Calculated properties

[rev-vdW-DF2] (101) surface of α-cristobalite SiO2 with 4.9 Q³ silanols/nm², band of the O-H stretch of weakly hydrogen-bonded OH bonded to Si (one mode per cell) at the reacting site before the step O-MoCl4* + H2O → O-MoCl3(OH)* + HCl (earlier: MoCl5 binds at O-H and loses Cl as HCl), A_cell = 1.6 nm²: mean length of the bonds involved in the stretch = 0.981 Å
[rev-vdW-DF2] Si2Cl6* on NiSi2(111) (Si-terminated) with 15.6 Ni per nm² pre-adsorbed, lateral cell area: 1.15 nm² (remark: this method missed its lab check on clean surfaces): energy of adsorption (negative = exothermic) = -1.02 eV
[PBE0-D4//rev-vdW-DF2] solid Co(C15H23Si2)(cod) (C15H23Si2 has SMILES C[Si](C)(C)c1cc([Si](C)(C)C)[c-]2ccccc12), molecular crystal, space group P21/c, 4 formula units per primitive cell (remark: the same calculation in rev-vdW-DF2 missed its lab check on differences between like compounds): sublimation energy excluding zero-point and thermal contributions = 118.9 kJ mol⁻¹, approximate solid-to-gas enthalpy change at 298 K (static energy change − 2RT) = 113.9 kJ mol⁻¹, D4 term of the sublimation energy excluding zero-point and thermal effects = 144.3 kJ mol⁻¹
[DFT-r2SCAN] amorphous In-Ga-Zn oxide (In:Ga:Zn = 2:3:1), O atom (neighbours Ga at 1.87 Å (which has 4 O), In at 2.10 Å (4 O), In at 2.25 Å (6 O); 3.1 Å from the defect) at an O vacancy with one H 3.3 Å away (charge 0; as H on metal; the missing O was bonded to 2 In, 1 Ga and 1 Zn; the metals nearest to the vacant site are In at 1.9 Å, In at 2.0 Å, In at 2.6 Å, In at 2.8 Å and Ga at 3.4 Å) (remark: not checked against measurements; a learned potential made the glass; this form is never the stable one in HSE06): A_iso(¹⁷O) = -74.0 MHz, smallest-magnitude principal component of the oxygen-17 hyperfine interaction = -58.0 MHz, principal ¹⁷O hyperfine coupling constant of intermediate magnitude = -58.0 MHz, ¹⁷O hyperfine coupling A_zz (largest-magnitude principal value) = -107 MHz